ωB97M-V/SMD//B3LYP-D4 predicts that Nb–O bond cleavage in NbO(OH)2-ONbO(OH)2 (a cluster model of Nb2O5) by H3PO4 in aqueous solution (3 further explicit waters, etchant at 1 mol/L, a path on which the metal first binds the new group) (remark: this method missed its lab check; includes the metal's uptake of water; the metal may hold too few waters; forms with a further bridge, which can be much lower, were left out) has a ΔG$_{RC}$ relative to isolated reactants (T = 25 °C) of -26.0 kJ mol⁻¹, a first transition-state free energy referenced to the reactants at infinite separation (niobium–oxygen bond formation, 25 °C) of -19.5 kJ mol⁻¹, a ΔG(separated reactants → intermediate) at 25 °C, with the bond still intact and a new ligand other than water on the metal of -62.5 kJ mol⁻¹, a relative free energy of TS2 at 25 °C (Nb-O cleavage, separated reactants taken as zero) of -23.3 kJ mol⁻¹ and a G(product complex) − G(separated reactants) at 25 °C of -39.8 kJ mol⁻¹.
DFT-HSE06 gives Al substituting for Ga together with added F near the amorphous SiO$_{2}$/amorphous InGaZnO$_{4}$ interface (structural model 2) (6.4 angstroms inside the InGaZnO$_{4}$ (amorphous) from interface 1) (remark: one site in one model; includes a wider rearrangement of the stack; an unsure charge correction; not checked against measurements) an E$_{B}$, positive when bound, relative to interstitial F 7.0 Å deep in amorphous InGaZnO$_{4}$, E$_{F}$ = E$_{VBM}$ of amorphous InGaZnO$_{4}$ of 4.36 eV.
PBEsol (partly with r²SCAN force constants) + T-matrix and Boltzmann transport predicts that an Ir dopant on a Ga site in zinc-blende gallium(III) arsenide (electrically neutral, 1x10^20 defects/cc) (remark: the same calculation in r2SCAN missed its lab check; rough, as its electronic state depends on the k-points; the force constants are rough; sensitive to a small gap between the defect's levels) has a κ$_{lat}$ at room temperature with the defects modeled as pure mass disorder of 22.4 W/(m K) and a lattice thermal conductivity at room temperature with defect scattering from force-constant changes only of 14.8 W/(m K).
DFT-HSE06 gives polar orthorhombic (Pca21) HfO$_{2}$ with Ba on 6.25% of the cation sites and Ta on 12.5% of the cation sites (zero pressure, one Hf$_{26}$Ta$_{4}$Ba$_{2}$O$_{64}$ SQS) a mean static dielectric constant at fixed strain of 24.8, a static dielectric constant along the long a axis at fixed strain of 21.6, a static relative permittivity ε$_{r}$ along the b axis at constant strain of 27.5 and a static dielectric constant along the polar c axis at fixed strain of 25.2.
LAK on r²SCAN geometries gives an O atom (bonded to 2 In and 2 Zn; 2.92 Å from the defect) at an O vacancy (charge +2; the missing O was bonded to 2 In, 1 Ga and 1 Zn; nearest metals Zn at 2.0 Å, Ga at 2.5 Å, In at 2.6 Å, In at 2.7 Å and Ga at 2.8 Å) in amorphous multicomponent oxide with In, Ga and Zn cations in a mole ratio of 2:1:2 (remark: such values missed their lab check; a learned potential made the glass) a ¹⁷O quadrupole coupling constant (C_Q) of -2.06 MHz.
DFT-r2SCAN gives an O atom (bonded to 2 Ga and 1 Zn at 1.82 to 1.96 Å) in amorphous In-Ga-Zn oxide (In:Ga:Zn = 1:3:2) (defect-free, quenched sample 8) (remark: such values missed their lab check; a learned potential made the glass) a ¹⁷O quadrupole coupling constant (C_Q) of 5.35 MHz and an electric field gradient asymmetry parameter of 0.30.
DFT-HSE06 predicts that a Sb_2O≡Ga• centre near the interface of Al$_{2}$O$_{3}$ on Ga-terminated GaSb(001) (d = 0.0 Å into GaSb, measured from interface 1 (Al$_{2}$O$_{3}$ on the upper, cation-terminated (001) face of GaSb)) (remark: one site in one model) has a total spin magnetisation in charge state -1 of 0.00 μ_B, a shortest bond length of the Ga atom, to O, charge state -1 of 1.909 Å and an IAO partial charge on Ga (charge state -1) of 0.23 e.
r²SCAN+rVV10//rev-vdW-DF2 predicts that the bond-breaking step MoOCl$_{3}$* → MoCl$_{3}$* + oxygen adatom on molybdenum (110) with a preadsorbed CH$_{3}$ density of 7.1 nm⁻² (surface cell area 1.12 nm²) (remark: the same calculation in rev-vdW-DF2 missed its lab check on clean surfaces' barriers; the layer rearranges into a higher form than its reference, and a lower one may exist; the saddle has no imaginary mode on a rigid slab; further bonds break past the saddle) has an E$_{TS}$ − E$_{IS}$, with the adsorbed reactant as initial state of 0.53 eV.
DD-PBE0 on HSE06 geometries gives the N-Cu pair (N$_{\mathrm{O}}$–Cu$_{\mathrm{i}}$) in α-aluminium oxide (-1 charge state, S = 1/2, symmetry close to C1) (remark: this charge is never the stable one) a N↑ − N↓ summed over all Al atoms of 0.30 electrons, a N↑ − N↓ summed over all Cu atoms of 0.24 electrons, a N↑ − N↓ summed over all N atoms of 0.01 electrons and a N↑ − N↓ summed over all O atoms of 0.45 electrons.
DFT-r2SCAN predicts that an O atom (bonded to 2 In and 1 Zn; to 2 In and 2 Zn without the defect; 3.97 Å from the defect) at interstitial H (charge -1; as a hydroxyl; nearest metals Zn at 2.3 Å, In at 2.5 Å, Ga at 2.8 Å, In at 3.0 Å and Zn at 3.2 Å) in amorphous In-Ga-Zn oxide (In:Ga:Zn = 5:1:6) (remark: such values missed their lab check; a learned potential made the glass; it may ionize in a larger cell; metals trap two of the electrons, and in HSE06 such forms are almost never as stable as charge +1; includes a lasting rearrangement of the glass) has a ¹⁷O quadrupole coupling constant (C_Q) of 4.15 MHz and an electric field gradient asymmetry parameter of 0.51.
RPBE gives a single nickel adatom at an A-type step, with its square microfacet, on Pd(111) (remark: the same calculation in r2SCAN+rVV10 missed its lab check on barriers; the slab's magnetism may be an artefact) an upper-terrace surface diffusion activation energy, hop mechanism of 0.131 eV, an edge-diffusion activation barrier at the lower step edge (hop mechanism) of 0.494 eV, a hopping barrier for interlayer transport down the step, measured from the upper-edge site of 0.569 eV, a ΔE$_{ES}$ for the hopping mechanism, E$_{TS}$(descent) − E$_{TS}$(terrace) of 0.479 eV, an interlayer diffusion barrier by the exchange (push-out) mechanism, from the upper step edge of 0.266 eV and an Ehrlich-Schwoebel (ES) barrier, exchange mechanism, as descent saddle minus terrace saddle of 0.176 eV.
HISS gives Ti on Hf's site next to a vacancy of O in monoclinic HfO2 [P21/c] (on the O site with 3 Hf neighbours at a mean 2.08 Å, net spin 2 μB at charge 0 and 1 μB at charge -1, in a metastable form at charge -1) a configuration-coordinate difference ΔQ between the q = 0 and q = -1 equilibrium geometries of 3.24 amu^½ Å and a ΔR$_{max}$ between charge states 0 and -1 of 0.18 Å.
ωB97M-V/SMD//B3LYP-D4 predicts that the aqueous cleavage of the Si-O bond of Si(CH2CH2CF3)(CH3)2-OSiH3 (a cluster model of a silylated oxide or low-k film) by HF with H3O⁺ (3 further explicit waters, etchant at 1 mol/L, its parts already together, direct path with no adduct) (remark: this method missed its lab check; the change with temperature is unreliable) has a Gibbs free energy barrier at 80 °C (largest rise from the reactants or any preceding minimum) of 92.2 kJ mol⁻¹ and a log10 of the reaction rate per bond in 1/s from the Eyring equation at 80 °C with the preassociated etchant complex at 1 M of -0.8.
PBEsol ΔSCF on r²SCAN+rVV10 geometries predicts that a C atom (bonded to 3 H and O) of intact adsorbed SiMe3(OMe) on clean C54-TiSi$_{2}$(001) (surface coverage 0.64 nm⁻²) (remark: not checked against measurements; the thin slab distorts; the surface is metastable, as it has a lower form; at best metastable, as a reacted form is lower; a bond of the surface opens) has a core-level C 1s binding-energy shift (relative to C bonded to 3 H and O in gaseous SiMe3(OMe), after adding the adsorbate-free surface's work function) of -1.32 eV.
harmonic transition-state theory on rev-vdW-DF2 predicts that the Al–Cl scission step Al(CH$_{3}$CH(CH$_{2}$)CH$_{3}$)3Cl* → Al(CH$_{3}$CH(CH$_{2}$)CH$_{3}$)3* + Cl* on the Al/Cu termination of η2-CuAl(001) (axes b < c < a) (remark: this method missed its lab check on barriers; a pose with a barely broken bond is lower) has a log10(k$_{rev}$/s⁻¹) at 300 °C, per site at unit coverages of 6.3.
DD-PBE0 on HSE06 geometries gives a Ca dopant on a Sn site in cassiterite (stannic oxide) (charge +1, spin 3/2, about Cs symmetry, nucleus: Ca with 6 O at 2.16 to 2.36 Å, part of the defect, 2.29 Å from the atom with the most spin) (remark: the ground state is unsure) a ⁴³Ca quadrupolar coupling constant C$_{Q}$ of -4.65 MHz and a Voronoi spin population of the atom of -0.010 electrons.
rev-vdW-DF2 predicts that an ordered monolayer of the carboxylic acid C19H38O2 (R-COOH → RCOO* + H*, R = octadecyl, H* on a surface anion) on bare rutile TiO$_{2}$(110) (molecules packed at 5.23 per nm², 2 to a cell) (remark: sensitive to the slab's thickness; not every molecule is bonded to the surface; protons moved, so the layer isn't quite the equation's product) has a number of gauche defects in the tails of 0 per cell, an average number of bonds between adsorbate and surface, N$_{b}$ of 1 per molecule and an avg. bond length, adsorbate O to substrate Ti of 2.08 Å.
G0W0@ωB97X-D3(BJ)//ωB97X-D3(BJ) gives gaseous HSO2 (name: hydridodioxosulfur) (remark: not checked against measurements) a negative of the energy of occupied level 13 relative to vacuum, counted from the highest, degenerate levels grouped of 22.7 eV, a negative of the energy of occupied level 14 relative to vacuum, counted from the highest, degenerate levels grouped of 32.1 eV and a negative of the energy of occupied level 15 relative to vacuum, counted from the highest, degenerate levels grouped of 34.6 eV.
HISS gives oxygen vacancy near the a-HfO$_{2}$/a-SiO$_{2}$ interface (model 2) (5.4 Å into the amorphous HfO2 from interface 1, total charge 0, reaction: among the atoms of the O vacancy + H2, a step that breaks Hf-H, Hf-H, Hf-H and Hf-O and forms Hf-H, Hf-H, Hf-O, Hf-H and Hf-O) (remark: one path at one site in one model; not checked against measurements) a formation energy of the initial state from the neutral site and gas-phase H$_{2}$ of -1.73 eV and a final-state energy relative to the isolated neutral site and gas-phase H$_{2}$ of -1.68 eV.
RPBE//r²SCAN+rVV10 gives 4H polytype SiC(11$\bar{2}$0), adsorbed F coverage 11.2 nm⁻² on the initially clean surface (1.07 nm² surface cell) (remark: a rebuilt layer, which a real surface needn't reach; r2SCAN+rVV10 missed its lab check on level shifts) a ΔE$_{vac}$ vs. the unmodified surface (referenced to the potential deep in the slab) of 1.33 eV.
TASK on r²SCAN geometries gives AlP (F-43m) with C on 1.56% of the P sites (3.8×10²⁰ cm⁻³) (periodic array of neutral dopants, at the undoped r2SCAN lattice, no spin-orbit coupling) (remark: the same calculation in HSE06 missed its lab check) a calculated shift in band-gap energy when the undoped host is given as many holes, balanced by a uniform negative background charge of 0.015 eV, a hole optical mass in the jellium-doped pure host at equal carrier density of 0.619 m₀ and an unscreened ħω_p (undoped host, same hole concentration in jellium) of 0.920 eV.
DFT-HSE06 predicts that the Be-vacancy pair (Be$_{\mathrm{Al}}$–v$_{\mathrm{Al}}$) in wurtzite aluminium nitride (charge -1, spin 3/2, about Cs symmetry, nucleus: Al with 4 N at 1.87 to 1.91 Å, 1.87 Å from the atom with the most spin, mean of 2 alike) (remark: a state with opposed spins is lower; the ground state is unsure; the sign means little, as η is near 1) has a quadrupole coupling constant C$_{Q}$(²⁷Al) of 4.67 MHz and an asymmetry parameter η of 0.91.
rev-vdW-DF2 gives an ordered monolayer of the phosphonic acid C10H6F17O3P (R-PO(OH)2 → RPO3H* + ½ H2, R = 1H,1H,2H,2H-perfluorodecyl) on clean NiAl(110) surface (molecules packed at 2.47 per nm², 2 to a cell) (remark: this kind of calculation missed its lab check; such changes were mostly too negative) a work function difference (coated minus uncoated) of -0.26 eV.
transition-state theory on r²SCAN+rVV10 gives the reaction O-WCl5* + NH3 → O-WCl4(NH2)* + HCl (co-reactant's ligand exchange; following O-H* + WCl6 → O-WCl5* + HCl; the grafted W is bonded to one O of the surface) on hydroxylated α-cristobalite SiO$_{2}$(101) (single silanols, 4.9 OH/nm²) (1.63 nm² supercell) (remark: this method missed its lab check on barriers) a log10 of the rate constant (s⁻¹) for reaction from the adsorbed state at 300 °C of 2.6 and a log10 of the rate constant (s⁻¹) for reaction from the adsorbed state at 400 °C of 4.1.